Compound & Symmetry & Theory & Result \\
\hline
Yb2O2Se & P-3m1 & r²SCAN & electrons per atom (filled shells, Se 4p) 4.5; band centre from the Fermi level (filled shells, Se 4p) -1.89 eV \\
orthorhombic Ag$_{3}$InSn$_{2}$ & Cmcm & r²SCAN & electrons per atom (filled shells, Ag 4d) 9.8; band centre from the Fermi level (filled shells, Ag 4d) -5.30 eV; electrons per atom (filled shells, In 5s) 1.5; band centre from the Fermi level (filled shells, In 5s) -5.28 eV; electrons per atom (filled shells, In 5p) 2.1; band centre from the Fermi level (filled shells, In 5p) -3.15 eV \\
triclinic K$_{5}$Np$_{2}$F$_{12}$ & P$\bar{1}$ & r2SCAN+U & electrons per atom (filled shells, K 3p) 6.0; band centre from the Fermi level (filled shells, K 3p) -13.96 eV; electrons per atom (filled shells, Np 6d) 1.0; band centre from the Fermi level (filled shells, Np 6d) -6.21 eV; electrons per atom (filled shells, Np 5f) 3.8; band centre from the Fermi level (filled shells, Np 5f) -1.50 eV \\
Rh2IrSe6 & C2/m & r²SCAN & electrons per atom (filled shells, Rh 4d) 8.0; band centre from the Fermi level (filled shells, Rh 4d) -3.06 eV; electrons per atom (filled shells, Ir 5d) 7.7; band centre from the Fermi level (filled shells, Ir 5d) -3.74 eV; electrons per atom (filled shells, Se 4p) 4.2; band centre from the Fermi level (filled shells, Se 4p) -4.28 eV \\